DFT results

Compound, Space group, System, Functional, Remark, Result
the gas-phase reaction RuBr3 + NH3 → RuBr2(NH2) + HBr, -, -, transition-state theory on CCSD(T)//PBE0-D3(BJ), not checked against measurements; the program warned about an electronic state; the products need a change of spin; the barrier from the reactants' complex may be much higher, decadic logarithm of the rate per molecule (s⁻¹) at T = 200 °C with 100 Pa of the co-reactant -1.2; decadic logarithm of the rate per molecule (s⁻¹) at T = 300 °C with 100 Pa of the co-reactant -0.4; decadic logarithm of the rate per molecule (s⁻¹) at T = 400 °C with 100 Pa of the co-reactant 0.2
MeNH2 adsorbed on bare Rh(111), -, "molecular adsorbate, areal density 1.01 nm⁻²", rev-vdW-DF2, -, shortest adsorbate–surface N–Rh distance 2.14 angstrom
hydrogen interstitial in an amorphous HfO2 capacitor stack with Ru(0001) electrodes, -, "1.1 Å from the outermost atomic plane of the electrode at interface 1, 10.5×10¹³ cm⁻²", hybrid DFT (HSE06), one site in one model; run without spin; not checked against measurements, "formation energy with E_F at the electrode Fermi level, relative to H2 molecules -0.54 eV"
aluminum interstitial in amorphous TeO2, -, E_F = E_g/2 above the VBM, r2SCAN+rVV10 on r2SCAN geometries, not checked against measurements; a learned potential made the glass, stable charge state q 3 e
an O vacancy in amorphous InGaZnO4 of low density (4.75 g/cm³), -, "168-atom sample no. 6, Fermi level at the conduction band minimum, against ½O2", HSE06 (relaxed in HSE06), a learned potential made the glass; not checked against measurements, E_f at the most stable site (q = +2) 2.93 eV; E_f at the most stable site (q = 0) 2.43 eV
gaseous GeH2I⁺, -, "singlet, cation of: iodogermyl radical", ωB97X-D3(BJ), -, Ge Hirshfeld charge 0.65 e; Hirshfeld charge q(H) per atom 0.04 e; I Hirshfeld charge 0.27 e
2×1-reconstructed Si(100) with both atoms of each dimer terminated by one Cl apiece, -, "reaction MoO2Cl2 → MoOCl* + O* + Cl* (in which further bonds part too, opening one of the surface's Si-Si bonds, with one of its O inserted into a bond of the surface), A = 1.18 nm² per cell", optB88-vdW//r2SCAN+rVV10, not checked against measurements; other bonds change too, energy of the adsorbed products relative to the separated reactants 1.05 eV
~[0.34 -0.32 0.29] fault (initially a 1/2[1 -1 1](1 2 1) APB) in IrAl (CsCl structure), -, -, DFT (r2SCAN), it slid to another displacement vector as it relaxed, distance from the center of the largest interstitial hole to the nearest nucleus 1.93 angstrom
"β-Si3N4(0001) with 6.0 NH2 and 6.0 NH per nm², after adsorbing 4.0 HCl per nm²", -, "removal of one surface atom as NH3(g), 1.50 nm² cell", HSE06//r2SCAN+rVV10, not checked against measurements; an upper bound, "removal energy at the easiest site found, with any ligands taken from the surface 0.37 eV"
dissociation of adsorbed Mo(OH)Cl4 into MoOCl4* and H* on Si-terminated Mo3Si(110), -, -, rev-vdW-DF2, this method missed its lab check, reaction barrier measured from the adsorbed reactant 1.00 eV
wurtzite ZnO, P63mc, "As dopant on an O site (As(O)), charge state -1, free-carrier scattering neglected, directionally averaged", r2SCAN + T-matrix and Boltzmann transport, this method missed its lab check on dopants that give free carriers; the defect's scattering is probably a little low, "κ_L at room temperature with 1 × 10¹⁷ defects/cm³ 48.0 W/(m K); κ_L at room temperature with 1 × 10¹⁸ defects/cm³ 47.4 W/(m K); lattice thermal conductivity at room temperature for a defect concentration of 1 × 10¹⁹ cm⁻³ 42.8 W/(m K); lattice thermal conductivity (LTC) with 1 × 10^20 defects/cm^3 at room temperature 28.0 W/(m K); κ_ph (T = 300 K, n_def = 1 × 10²¹ cm⁻³) 11.7 W/(m K)"
isolated Si atom on suspended monolayer h-BN with one N monovacancy, -, "the relaxed defect's two sides differ, and one is called the upper", rev-vdW-DF2 on r2SCAN+rVV10 geometries, "r2SCAN+rVV10 missed the one such barrier measured; partly strain, at r2SCAN+rVV10's lattice constant", energy at the permeation saddle point (free-atom limit taken as zero) -1.94 eV; energy relative to an adatom on the pristine sheet (at the transition state for passing through) -1.17 eV
Al-substituting Ti at the [001] symmetric tilt Σ5 (310) grain boundary in CsCl-type RuAl, -, "solute on the Al site 2.5 Å away from the interface plane, boundary area of 0.84 nm² per solute atom", DFT (r2SCAN), not checked against measurements, E_seg relative to a substitutional site in bulk RuAl (negative if bound) 0.52 eV
bare (-111) surface of monoclinic HfO2, -, "band of the Mo-O stretch of O bonded to two Hf and Mo (one mode per cell) at the reacting site after the step MoO2Cl2 → MoO2Cl* + Cl*, in-plane cell area of 1.3 nm²", DFT (PBEsol), such values missed their lab check in r2SCAN+rVV10; the product may have lower forms, harmonic frequency ω 704 1/cm
A-type La2O3, -, Ce dopant on a La site (Ce(La)), hybrid DFT (HSE06), a charge may not be stable; a further charge may be stable; not checked against measurements, lowest stable defect charge state -1 e
non-crystalline SiO2 with 4.1 surface OH groups per square nanometer, -, "tricarbonyl(trimethylenemethane)ruthenium adsorbed on a full inhibitor layer of butanoic acid (bound by nPrCOOH + OH* → C4H7O2* + H2O; 3.4 per nm²), less one molecule per cell,, A = 1.45 nm² per cell", transition-state theory on optB88-vdW//r2SCAN+rVV10, not checked against measurements; one patch of a glass that a learned potential made; the slab has a lower form; with estimated vibrations, activation energy for molecular desorption from the Arrhenius equation at 250 °C 0.69 eV; log10 k_des (k_des in s⁻¹) for desorption of the intact molecule at 150 °C 9.3; log10 k_des (k_des in s⁻¹) for desorption of the intact molecule at 250 °C 10.9; log10 k_des (k_des in s⁻¹) for desorption of the intact molecule at 350 °C 12.0
Si0.5Ge0.5(100)(2×1) with two H per dimer (one on each atom), -, "etch step (*Si)2(*SiH)Ge(OH) + H2O(g) + H2O(g) → (*Si)(*SiH)Ge(OH)2 + *SiH + H2O(g) (H2O breaking the Ge-Si back bond, with a second H2O as the proton's relay), cleavage of the 2.41 Å bond of the Ge initially coordinated by O at 1.81 Å and Si at 2.40, 2.41 and 2.46 Å, cell area 1.22 nm²", RPBE//r2SCAN+rVV10, not checked against measurements; one random arrangement of the alloy, simultaneous adsorption energy of both reactant molecules (below zero when bound) -0.07 eV; energy of reaction for infinitely separated reactants and products 0.75 eV; ΔE_rxn from isolated reactants to adsorbed products (before desorption) 0.75 eV; E_des of the gaseous product 0.00 eV
gas-phase ion-pair formation e⁻ + MoCpF → MoF⁺ + Cp⁻ + e⁻, -, -, PBE0-D3(BJ)//ωB97X-D3(BJ), not checked against measurements, thermochemical reaction threshold ΔE(0 K) 10.23 eV
gas-phase reaction GeCl3Br → GeCl3 + Br, -, -, ωB97M-V//PBE0-D3(BJ), -, "BDE_298 298.5 kJ/mol; ΔG (298 K, 1 bar) 257 kJ/mol; ΔG (500 K, 1 bar) 228 kJ/mol; ΔG (700 K, 1 bar) 199 kJ/mol"
isolated neutral N–Ne atom pair, -, "head-on approach along the lowest potential curve found, at the stated c.m. energy", scalar-relativistic LDA, not checked against measurements, turning-point distance for a collision energy of 1000 eV 0.2634 angstrom; turning-point distance for a collision energy of 3000 eV 0.1445 angstrom
"Ca and Si co-doped wurtzite AlN (25% and 25% of cation sites, respectively)", -, "single-domain, fully relaxed Al24Ca12Si12N48 supercell, one special quasi-random structure", DFT (LDA), not checked against measurements; functionals disagree widely, piezoelectric tensor element e33 1.44 C/m²
Ru(CO) on N/Ru(0001) at an N precoverage of 3.9 atoms/nm², -, in-plane cell area 1.02 nm², optB88-vdW//rev-vdW-DF2, the same calculation in rev-vdW-DF2 missed its lab check on clean surfaces; the search may have missed a lower arrangement of the layer, "formation energy referenced to solid Ru and gas-phase CH4, H2O and H2 2.48 eV; E_ads − E_ads(clean surface), positive if weaker 0.36 eV"
amorphous SiO2 on amorphous InGaZnO4, -, Si atom (bonded to 4 O at 1.61 to 1.63 Å; 5.5 Å into the amorphous SiO2 from the interface) in a stack, PBEsol ΔSCF on HSE06 geometries, atoms' shifts narrowly missed their lab check; one small model of the interface; the frozen core made Si's shifts 12% too large in test molecules, "silicon 2p binding energy minus its average over the interior of the amorphous SiO2 layer 0.00 eV; Si 2p XPS shift (initial-state part, referenced to the average peak position inside the amorphous SiO2 film) 0.01 eV; final-state part of the Si 2p CLS (vs. a-SiO2 interior mean) -0.01 eV"
decomposition Ti(C2H5)Cl3* → Ti(C2H4)Cl3* + H* over Al-terminated γ-TiAl(110), -, -, r2SCAN+rVV10//rev-vdW-DF2, this method puts whole depositions too far uphill; the slab's lower magnetic state isn't used, ΔE of reaction with adsorbates at infinite separation 0.09 eV